First-principles data

compound & theory & remark & transition-state energy relative to the adsorbed reactant [eV] & transition-state energy relative to the gas-phase reactant [eV] \\
\hline
HfN(100), Hf/N-terminated: CO* → C* + O* & optB88-vdW//rev-vdW-DF2 & the same calculation in rev-vdW-DF2 missed its lab check; the barrier may be too low, as DFT didn't follow the whole path & 0.84 & -0.38 \\